Simulation summary

r2SCAN with a full core hole gives an O atom (of a hydroxyl; neighbours In at 2.21 Å (which has 6 O), In at 2.22 Å (6 O), Ga at 2.23 Å (5 O); H at 0.965 Å; 0.96 Å from the defect) at interstitial H (charge +1; as a hydroxyl; nearest metals Ga at 2.6 Å, In at 2.7 Å, In at 2.7 Å, Ga at 3.0 Å and Zn at 3.4 Å) in am-InGaZnO4 (1 eV broadening, energy scale calibrated to ZnO's measured peak) (remark: such values missed their lab check; a learned potential made the glass; includes a lasting rearrangement of the glass) a leading-edge position of the O K-edge XAS at σ_abs = 0.25 Mb of 533.26 eV, an O K-edge XAS centroid (528–548 eV) of 539.52 eV, an O K-edge XANES peak energy (peak 1 of 3) of 534.9 eV, an E_peak (O K-edge XAS, 2nd of 3 peaks) of 539.7 eV and a position of the 3rd of 3 oxygen K-edge X-ray absorption peaks of 545.9 eV.